Simulation summary

rev-vdW-DF2//r2SCAN+rVV10 gives the reaction CCTBA → Co2(CO)5(C6H10)* + CO (CCTBA = dicobalt hexacarbonyl tert-butylacetylene) on amorphous SiO₂ with 4.1×10¹⁴ OH/cm² (lateral cell area: 1.45 nm²) (remark: r2SCAN+rVV10 missed its lab check on barriers; a lower path may exist; one patch of a glass that a learned potential made; the saddle may be that of another motion; the slab has a lower form) a transition-state energy relative to the adsorbed state of 1.72 eV and an energy of the transition state with respect to the separated reactants of 0.82 eV.
rev-vdW-DF2//r2SCAN+rVV10 gives the etch step (*O)(*Si)(*SiH)SiF + HF(g) → (*Si)(*SiH)SiF2···*OH (HF adding across the Si-O back bond; O inserted in one of its back bonds) on Si(100)-(2×1), with one H on each dimer atom (1.18 nm² cell) (remark: r2SCAN+rVV10 missed its lab check on barriers) a ΔE‡ relative to the adsorbed reactants of 1.05 eV, an energy of the transition state with respect to the infinitely separated reactants of 0.66 eV and a backward activation energy Ea,b of 0.32 eV.
ωB97M-V//r2SCAN+rVV10 gives the reaction SiH4 → SiH3* + H* (opening one of the surface's Si-Ge bonds) on Si0.5Ge0.5(100)-(2×1), with one Cl on each dimer atom (1.22 nm² cell) (remark: r2SCAN+rVV10 missed its lab check on barriers; one random arrangement of the alloy) a transition-state energy relative to the adsorbed state of 1.94 eV and an energy of the transition state with respect to the separated reactants of 1.79 eV.
HSE06-D3(BJ)//r2SCAN+rVV10 predicts that the reaction Ru(C6H6)(chd·H)* + H2 → RuH(C6H6)* + chd·H2 on amorphous Si3N4 with 4.3 NH2 and 4.3 NH per nm², carrying the product of N-H* + Ru(C6H6)(chd) → N-Ru(C6H6)(chd·H)* (1.16 nm² cell) (remark: not checked against measurements; a lower path may exist; a spin crossing wasn't calculated; its edge-sharing tetrahedra may be unusually reactive; one patch of a glass that a learned potential made; the precursor's own reaction is doubtful; the slab has a lower form) has a transition-state energy relative to the adsorbed state of 0.49 eV and an energy of the transition state with respect to the separated reactants of 0.34 eV.